First-principles data

With DFT (PBE), we obtain for the Li-Mg-In compound LiMg2In (I4/mmm, tetragonal) a magnetization M of 0.00 μB/atom.

With DFT-LDA, we obtain for the Mg-Cu-In compound MgCuIn (Pnma, orthorhombic) a magnetization M of 0.00 μB/atom.

With rev-vdW-DF2, we obtain for Bi2Po2Te (P-3m1, trigonal) a magnetization M of 0.00 μB/atom.

Calculations on cesium tellurium bromide (P-3m1, trigonal) with r2SCAN meta-GGA yield a magnetization M of 0.00 μB/atom.

Calculations on the lithium magnesium rhodium arsenide LiMgRhAs (F-43m, cubic) with DFT (PBEsol) yield a magnetization M of 0.00 μB/atom.

With r²SCAN+rVV10, we obtain for BaGeI4 (P2/c, monoclinic) a magnetization M of 0.00 μB/atom.

Calculations on the lutetium aluminum tin oxide LuAlSnO5 (Pbam, orthorhombic) with r2SCAN meta-GGA yield a magnetization M of 0.00 μB/atom.

With r²SCAN+rVV10, we obtain for RbHgBr3 (Pnma) a magnetization M of 0.00 μB/atom.

With r2SCAN meta-GGA, we obtain for Zr3AlH (Pm-3m) a magnetization M of 0.00 μB/atom.

Calculations on β-tellurium monoiodide with r²SCAN+rVV10 yield a magnetization M of 0.00 μB/atom.

With r²SCAN+rVV10, we obtain for ordered Na0.5Li0.5AlTe2 (I-4, tetragonal) a magnetization M of 0.00 μB/atom.

Calculations on Cs2SiCl4 (Cm, monoclinic) with r2SCAN meta-GGA yield a magnetization M of 0.00 μB/atom.

With r2SCAN meta-GGA, we obtain for Y2Be3Si9O24 (P6/m, hexagonal) a magnetization M of 0.00 μB/atom.

With r²SCAN+rVV10, we obtain for PdZr2Se2S4 (R-3m) a magnetization M of 0.00 μB/atom.

Calculations on the rubidium barium indium iodide RbBaInI4 (I212121, orthorhombic) with r²SCAN+rVV10 yield a magnetization M of 0.00 μB/atom.

With r2SCAN meta-GGA, we obtain for the rubidium gold hydride RbAuH2 (P63/mmc, hexagonal) a magnetization M of 0.00 μB/atom.

Calculations on KCrO2 (R-3m) with r²SCAN+U yield a magnetization M of 0.00 μB/atom.

With r²SCAN+rVV10, we obtain for the strontium tin chloride SrSn2Cl6 (P-62m, hexagonal) a magnetization M of 0.00 μB/atom.

With r²SCAN+rVV10, we obtain for the sodium indium telluride NaInTe (Cmcm, orthorhombic) a magnetization M of 0.00 μB/atom.

With r2SCAN meta-GGA, we obtain for AuScO2 (P63/mmc) a magnetization M of 0.00 μB/atom.

With r2SCAN meta-GGA, we obtain for the calcium aluminum silicide Ca2Al3Si (R-3m, rhombohedral) a magnetization M of 0.00 μB/atom.

With r2SCAN meta-GGA, we obtain for the neodymium gallium antimonide NdGaSb2 (I-42d, tetragonal) (remark: 4f moments left out) a magnetization M of 0.00 μB/atom.

With r2SCAN meta-GGA, we obtain for RbPN2 (Fd-3m, cubic) a magnetization M of 0.00 μB/atom.

With r²SCAN+rVV10, we obtain for the cesium barium fluoride Cs2BaF4 (I4/mmm, tetragonal) a magnetization M of 0.00 μB/atom.

With r2SCAN meta-GGA, we obtain for the Ti-Nb-Hg-In compound Ti3Nb3HgIn (R3, rhombohedral) (remark: the magnetic order is undecided) a magnetization M of 0.00 μB/atom.

With r2SCAN meta-GGA, we obtain for the yttrium vanadium boride YVB4 (Cmmm, orthorhombic) a magnetization M of 0.00 μB/atom.

Calculations on the Li-Pt-Bi compound Li3Pt2Bi2 (P-4m2, tetragonal) with r²SCAN+rVV10 yield a magnetization M of 0.00 μB/atom.

With r²SCAN+rVV10, we obtain for ThPaSbTe (F-43m) a magnetization M of 0.00 μB/atom.

Calculations on the scandium thallium nitride Sc2TlN (P63/mmc, hexagonal) with r2SCAN meta-GGA yield a magnetization M of 0.00 μB/atom.

Calculations on the Li-Ir-Zn compound LiIr2Zn2 (R-3m, rhombohedral) with r²SCAN+rVV10 yield a magnetization M of 0.00 μB/atom.

Calculations on the lithium antimonide LiSb2 (P4/mmm, tetragonal) with r2SCAN meta-GGA yield a magnetization M of 0.00 μB/atom.

Calculations on the Mg-Pt-Ga compound MgPtGa (F-43m, cubic) with DFT (PBEsol) yield a magnetization M of 0.00 μB/atom.